Calculated properties

Task: estimate the GGA-PBEsol result for the band of the bend of OH bonded to Al (mixed with the motion of the slab's own bonds; the lower in wavenumber of 2 such; one mode per cell) at the reacting site before the step Al-O-H* + HfCl4 → Al-O-HfCl3* + HCl (earlier: AlMe3 monomer binds at O-H and loses Me as CH4, then H2O replaces the grafted group's Me with OH, releasing CH4 (twice)) on hydroxylated α-cristobalite SiO₂(101) (single silanols, 4.9 OH/nm²) (1.6 nm² cell) (remark: such values missed their lab check in r2SCAN+rVV10; less sure, as it couples to atoms that were held).
Answer: ν̃_harm 690 cm-1

Task: estimate the binary-encounter-Bethe (BEB) theory on G0W0 levels//ωB97X-D3(BJ) result for gaseous SiEt(OMe) (name: ethyl(methoxo)silicon) (remark: not checked against measurements).
Answer: total EI cross section (70 eV) 14.6 Å², total EI cross section (100 eV) 14.1 Å², total EI cross section (200 eV) 11.0 Å², total EI cross section (500 eV) 6.39 Å² and total EI cross section (1000 eV) 3.86 Å²

Q: What does HSE06 give for the Ta_{Hf}-Hᵢ associate in HZO in Pc, no. 7 (net spin 1 μB at charge +1 and 0 μB at charge 0, in a metastable form at charge +1) (remark: one charge is never the lowest (negative U); a lower electronic state was found; such values missed their lab check)?
A: The Franck–Condon relaxation energy in charge state +1 after a vertical transition from charge state 0 is 2.42 eV and the Franck–Condon relaxation energy in charge state 0 after a vertical transition from charge state +1 is 2.99 eV.

Task: estimate the RPBE//rev-vdW-DF2 result for the reaction Co(iPr-dad)2* → Co(CH3CH(CH3)NCHCNCH(CH3)CH3)(iPr-dad)* + H* on Si-terminated CoSi2(111) precovered with 16.1 Si per nm² (1.49 nm² cell, iPr-dad: 1,4-diisopropyl-1,4-diazabutadiene) (remark: the barrier may be too high, as the path starts above the reactants' lowest state; the reactant is unbound in this method, so this means little).
Answer: barrier height from the adsorbed reactant to the transition state 1.27 eV

Q: What does LAK on r2SCAN geometries give for an O atom (bonded to 3 In; 3.33 Å from the defect) at interstitial H (charge -1; as H on metal; nearest metals In at 1.8 Å, In at 2.1 Å, In at 2.8 Å, In at 2.9 Å and In at 3.5 Å) in indium gallium oxide (amorphous, 3 In per 1 Ga) (remark: such values missed their lab check; a learned potential made the glass; usually not the lowest form at this charge)?
A: The ¹⁷O quadrupole coupling C_Q (eQV_zz/h) is 4.51 MHz.

Q: What does r²SCAN give for a Zn atom (bonded to 4 O; 3.63 Å from the defect) at interstitial H (charge -1; as H on metal; nearest metals In at 1.8 Å, In at 1.9 Å, In at 3.0 Å, In at 3.5 Å and Zn at 3.6 Å) in indium zinc oxide (amorphous, 5 In per 1 Zn) (remark: not checked against measurements; a learned potential made the glass; usually not the lowest form at this charge; without the cell's charged background, about 0.2 eV higher per unit of positive charge; with the core hole its sign may differ)?
A: The initial-state chemical shift of the Zn 1s binding energy from its mean in the defect-free film is -0.43 eV and the initial-state contribution to the Zn 1s binding energy shift, referenced to the same atom with no defect present is -0.10 eV.

Q: What does r2SCAN+rVV10 give for a Si atom (in SiH3; bonded to 3 H, and to O of the surface) of reacted SiH3Cl (split into SiH3 (on O) and Cl (on Hf)) on amorphous HfO2 with 6.7 OH per nm² (coverage 0.84 per nm²) (remark: one small patch, and a learned potential made the glass; other products may be lower)?
A: The Si-H bond length (min) is 1.48 Å, the length of the longest silicon–hydrogen bond is 1.49 Å, the interatomic distance of the Si-O bond (adsorbate to substrate) is 1.65 Å and the height above the topmost non-hydrogen atom of the adsorbate-free surface is 1.6 Å.

Q: What does r²SCAN give for H-decorated O vacancy near the interface of amorphous La₂O₃ on amorphous SiO₂ (6.0 Å into the amorphous SiO2 from interface 1) (remark: one site in one model; the passivant doesn't stay bonded at the defect; includes a wider rearrangement of the stack; its depth differs with its charge; the same calculation in HSE06 missed its lab check)?
A: The defect level (+3/+1) above EV of a-La₂O₃ is 0.97 eV.

Task: estimate the harmonic transition-state theory on optB88-vdW//rev-vdW-DF2 result for the reaction Al(N(CH3)2)3* → Al(N(CH3)2)2* + N(CH3)2* on Al/Ni-terminated NiAl(110) precovered with 2.4 Me-amd per nm² (1.64 nm² cell, Me-amd: N,N'-dimethylacetamidinate) (remark: the same calculation in rev-vdW-DF2 missed its lab check on clean surfaces' barriers; the saddle has no imaginary mode on a rigid slab; may be too fast, as any rise to the separated fragments isn't counted).
Answer: log10(k1/s⁻¹), forward step, T = 200 °C 2.3, log10(k1/s⁻¹), forward step, T = 300 °C 4.2 and log10(k1/s⁻¹), forward step, T = 400 °C 5.5

Q: What does ωB97M-V/SMD//B3LYP-D4 give for the fourth transition state in the aqueous cleavage of the Ge-N bond of GeF3-NHGe(OH)3 (a cluster model of the oxidised surface of a nitride of Ge) by F⁻ (3 further explicit waters, etchant at 1 mol/L, associative path; at this point: Ge-N breaks)?
A: The charge of the central Ge in Knizia's intrinsic atomic orbital scheme is 1.89 e and the IAO atomic charge on the departing N atom is -0.98 e.

Task: estimate the GGA-PBEsol result for Cl migration by the interstitial mechanism in zinc-blende GaAs in F-43m (path: the lowest for long-range travel, charge -1) (remark: the same calculation in r2SCAN missed its lab check).
Answer: lowest principal component of the activation elastic dipole tensor, transition state minus the orientation average of the ground state (positive if the crystal expands) -3.8 eV, ΔP2 (ΔP1 ≤ ΔP2 ≤ ΔP3), principal values of the saddle-point elastic dipole minus the orientation-averaged ground-state dipole, positive = expansive -1.3 eV and largest eigenvalue of ΔPij = Pij(saddle) − ⟨Pij(ground state)⟩ averaged over orientations (positive for lattice expansion) 9.0 eV

Q: What does HSE06+rVV10 on r2SCAN+rVV10 geometries give for Li on free-standing pristine graphene under +2% biaxial strain (tensile) (remark: not checked against measurements)?
A: The activation energy for penetration of the sheet from the site where it lands is 6.64 eV.

Task: estimate the r2SCAN+rVV10 result for the etch step *GaF + *N + HF(g) + H2O(g) → *GaF-F + *N-H + H2O(g), where F is shared with Ga (HF splitting its H-F bond over GaF and N, with H2O as the proton's relay) on GaN(0001) with three F for every four top Ga atoms (at a site where one N atom starts bonded to Ga at 1.95, Ga at 1.97, Ga at 1.98, Ga at 1.99 Å, 1.05 nm² cell) (remark: other bonds change too; the polar slab has an unscreened field; the saddle covers only a later part of the step).
Answer: qTS(N) of the reacting atom (Bader) -1.64 e, qTS(Ga) of the reacting atom (Bader) 1.74 e, qTS(F) of the reacting atom (Bader) -0.75 e and qTS(O) of the reacting atom (Bader) -1.26 e

Task: estimate the RPBE-D3//r2SCAN+rVV10 result for BCl₃ adsorbed on 4H-SiC(0001̄) with monolayer H termination of the top C atoms (coverage 1.02 per nm², intact) (remark: not checked against measurements).
Answer: electronic adsorption energy ΔE_ads, exothermic negative -0.36 eV

Q: What does rev-vdW-DF2 give for Ni(CH2CHCH2)2 adsorbed on Ni/Si-terminated NiSi(111) precovered with 2.6 N(CH3)2 per nm² (1.16 nm² cell) (remark: the layer rearranges into a higher form than its reference, and a lower one may exist)?
A: The smallest bond length between Ni of the adsorbate and Si of the surface is 2.28 Å, the shortest Ni(adsorbate)–Ni(surface) bond length is 2.70 Å, the smallest bond length between C of the adsorbate and Ni of the surface is 2.09 Å, the smallest bond length between C of the adsorbate and Si of the surface is 1.95 Å, the longest intra-adsorbate Ni-C bond length is 2.27 Å and the maximum C-C bond length within the adsorbate is 1.47 Å.

Task: estimate the r²SCAN result for a Zn atom (bonded to 4 O; 3.54 Å from the defect) (the lower in shift of 2 such) at an O vacancy (charge +2; the missing O was bonded to 1 In and 2 Zn; nearest metals Zn at 2.0 Å, In at 2.1 Å, Zn at 2.4 Å, Zn at 3.4 Å and Zn at 3.4 Å) in amorphous In-Zn oxide (In:Zn = 1:1) (remark: not checked against measurements; a learned potential made the glass; includes a lasting rearrangement of the glass; without the cell's charged background, about 0.2 eV higher per unit of positive charge; with the core hole its sign may differ).
Answer: initial-state chemical shift of the Zn 1s binding energy from its mean in the defect-free film -0.02 eV and initial-state contribution to the Zn 1s binding energy shift, referenced to the same atom with no defect present 0.01 eV